Simulation summary

formula, system, theory, remark, result
substitutional Cl at the O site in amorphous Ga2O3, "at the position of a host O atom formerly bound to Ga (1.81 Å), Ga (1.89 Å) and Ga (1.90 Å)", HSE06, a learned potential made the glass; not checked against measurements; one site in one model; includes a lasting rearrangement of the glass, "reaction energy of filling the O vacancy (negative if favourable) (from ½Cl2, charge 0 when empty and +1 when filled, Fermi level at the conduction band minimum) -0.35 eV"
one Cl atom replacing one O atom in a-InGaZnO4 cooled at a rate of 270 K ps⁻¹, "O site, first shell in the undefected cell: 2 Zn at 1.87, 1.98 Å + 2 In at 2.08, 2.22 Å", HSE06 (relaxed in HSE06), a learned potential made the glass; not checked against measurements; one site in one model; includes a lasting rearrangement of the glass, "reaction energy of filling the O vacancy (negative if favourable) (from ½Cl2, charge 0 when empty and +1 when filled, Fermi level at the conduction band minimum) -2.79 eV; reaction energy of filling the O vacancy (negative if favourable) (from ½Cl2, charge +2 when empty and +1 when filled, Fermi level at the conduction band minimum) -3.54 eV"
F on O's site in amorphous In-Ga-Zn oxide (In:Ga:Zn = 1:1:2), "at an O site originally bonded to In at 2.04 Å, Zn at 2.07 Å, Zn at 2.10 Å, In at 2.17 Å", DD-PBE0, a learned potential made the glass; not checked against measurements; one site in one model, "reaction energy of filling the O vacancy (negative if favourable) (from ½F2, charge 0 when empty and +1 when filled, Fermi level at the conduction band minimum) -3.61 eV"
Cl-for-O substitution in amorphous Ga-Zn oxide with 2 Ga to every 1 Zn, "site: O, original bonds: O–Ga 1.83 Å, O–Ga 1.84 Å, O–Zn 2.02 Å", HSE06, a learned potential made the glass; not checked against measurements; one site in one model; includes a lasting rearrangement of the glass, "reaction energy of filling the O vacancy (negative if favourable) (from ½Cl2, charge 0 when empty and +1 when filled, Fermi level at the conduction band minimum) -1.59 eV; reaction energy of filling the O vacancy (negative if favourable) (from ½Cl2, charge +2 when empty and +1 when filled, Fermi level at the conduction band minimum) -3.05 eV"
Cl-for-O substitution in amorphous In-Zn oxide with 1 In to every 2 Zn, averaged over sites, HISS, a learned potential made the glass; not checked against measurements; the sites that gave a value needn't be typical, "reaction energy of filling the O vacancy (negative if favourable) (from ½Cl2, charge +2 when empty and +1 when filled, Fermi level at the conduction band minimum) -2.64 eV"
F-for-O substitution in amorphous Ga-Zn oxide with 5 Ga to every 1 Zn, averaged over sites, DD-PBE0, a learned potential made the glass; not checked against measurements; the sites that gave a value needn't be typical, "reaction energy of filling the O vacancy (negative if favourable) (from ½F2, charge 0 when empty and +1 when filled, Fermi level at the conduction band minimum) -3.22 eV; reaction energy of filling the O vacancy (negative if favourable) (from ½F2, charge +2 when empty and +1 when filled, Fermi level at the conduction band minimum) -5.83 eV"